Calculated properties

orthorhombic PbY₂Te₄ in Pnma (temperature: 300) was studied in r2SCAN, where its lattice thermal conductivity κ_L in the c direction at room temperature from the phonon BTE with the r2SCAN functional equals 0.58 W/m-K and its κ_L(isotopically pure)/κ_L(natural) − 1 (r2SCAN, 300 K) equals 0.32 %.
SrGa2Sb2O7 in R32 was studied in r2SCAN, where its bulk elastic modulus equals 58 GPa.
Within r2SCAN, orthorhombic Zn₂NI in Pnma is found to have a shear modulus of elasticity of 25 GPa and an elastic modulus of 65 GPa.
Within r2SCAN, orthorhombic HfMnAs in Pnma is found to have a cell volume per atom of 15.9 Å³ per atom.